DFT results

SiCl$_{3}$OCH(CH$_{2}$N(CH$_{3}$)$_{2}$)(CH$_{3}$)* dissociation to SiCl$_{3}$* + dmap* over NiSi(111) (Ni/Si termination), dmap: 1-dimethylamino-2-propoxide by RPBE//rev-vdW-DF2 (remark: it probably has a faster way to split; only an estimate, as no saddle converged; the reactant is unbound in this method, so this means little) => activation energy from the adsorbed reactant 1.73 eV
4H-SiC [P63mc], Ta on C's site, on the 2a site with 4 Si neighbours at a mean 1.89 Å, in the growth that favours it most, with chemical potentials relative to the elements of -0.98 eV for Ta and -0.39 eV for C by r²SCAN with HSE06 band edges + a polaron self-interaction correction (remark: not converged with the cell's size; not checked against measurements) => ΔE$_{f}$(q = 0) with the Fermi energy at the VBM 10.13 eV
RuO$_{4}$* dissociation to RuO$_{3}$* + O* on H/Ru(0001) with 11.8 H atoms/nm², 1.02 nm² cell by RPBE//rev-vdW-DF2 => E$_{TS}$ − E(gas-phase reactant) -1.34 eV
Li$_{5}$Ni$_{3}$N$_{3}$ [P$\bar{6}$2m], r2SCAN structure by r²SCAN + Boltzmann transport with a constant mean free path (remark: not checked against measurements) => orbital magnetoresistance with the field perpendicular to the current (three-axis average, field × mean free path = 100 T nm) 1.4 %, orbital magnetoresistance with the field perpendicular to the current (three-axis average, field × mean free path = 1000 T nm) 71 %, ordinary (orbital) longitudinal magnetoresistance averaged over three axes at a field–mean-free-path product of 100 T nm 0.98 %, ordinary (orbital) longitudinal magnetoresistance averaged over three axes at a field–mean-free-path product of 1000 T nm 36 %
pristine Mo(110), reaction iPrOH → C3H7O* + H* (by C-H scission; iPrOH = isopropanol), 1.12 nm² cell by r²SCAN+rVV10 (remark: not checked against measurements) => adsorbed-product state energy with respect to the isolated reactants (with annealing of the surface) -1.85 eV
pre-reactive complex for the protonolysis reaction SiH$_{3}$N(CH$_{3}$)$_{2}$ + HCl → SiH$_{3}$Cl + HN(CH$_{3}$)$_{2}$ in the gas phase, singlet by ωB97M-V//ωB97X-D3(BJ) (remark: not checked against measurements) => ΔH_298 with respect to the isolated reactants -30.2 kJ mol⁻¹
NH$_{3}$-assisted hydrolysis of the Si–N bond in the silicon nitride cluster model Si(NHSiH$_{3}$)$_{3}$-NH$_{2}$ in aqueous solution, 3 further explicit waters, etchant at 1 mol/L, associative path by r²SCAN-D4/SMD//B3LYP-D4 (remark: this method missed its lab check; ωB97M-V's Si-N barriers are far below those from measured etch rates) => largest free energy barrier at 25 °C measured from the reactants or any preceding minimum 55.7 kJ mol⁻¹, log10 of the Eyring rate constant per bond (s⁻¹) at 25 °C and 1 M etchant 3.0
isolated Ir adatom on clean β-Mo$_{2}$N(001), unreacted with the surface by r²SCAN+rVV10 (remark: this method missed its lab check; rests on an intact structure that is metastable against reacting with the surface; the slab's magnetism may be an artefact) => single-atom adsorption strength relative to the gas-phase atom (higher = more strongly bound) 6.41 eV
gaseous MoCl3Br, name: bromotrichloromolybdenum by binary-encounter-Bethe (BEB) theory on Hartree-Fock orbitals with an ωB97M-V threshold (remark: not checked against measurements; Hartree-Fock's electronic state may differ from DFT's) => maximum total electron-impact ionization cross section 16.5 Å², electron energy at the ionization cross section maximum 72 eV
gaseous CuCl(thf), name: chloro(tetrahydrofuran)copper by PBE0-D3(BJ)//ωB97X-D3(BJ) (remark: not checked against measurements; the double hybrid and the other functionals disagree) => vertical ionisation energy (VIE) 8.49 eV, IP_ad 8.26 eV
splitting of chemisorbed AlH(CH$_{3}$)Br into adsorbed Al(CH$_{3}$)Br and a hydrogen adatom on Al-terminated Al$_{3}$Ti(110) by harmonic transition-state theory on RPBE//rev-vdW-DF2 => 200 °C forward rate constant, log10(k/s⁻¹) 11.1, 300 °C forward rate constant, log10(k/s⁻¹) 11.5, 400 °C forward rate constant, log10(k/s⁻¹) 11.8, log10 of the site-normalized backward rate constant in s⁻¹ at unit coverages, 300 °C 11.7, log10 of the reaction probability per incident gas molecule at 300 °C 0.0
wurtzite AlN with Sc on 33.3% of the cation sites, with the dopants confined to every second basal plane, stress-free, Al32Sc16N48 cell, uniform polarization reversal through the layered hexagonal structure by r²SCAN+rVV10 => volume per cation site at the transition state 22.09 Å3, c/a (TS) 1.282, calculated E$_{g}$ (at the transition state) 2.70 eV